Task: estimate the MS2 result for fcc ruthenium.
Answer: density of states within about 0.2 eV of the Fermi energy 1.026 states/eV per atom and mean Fermi velocity ⟨vF⟩ 6.986 10⁵ m/s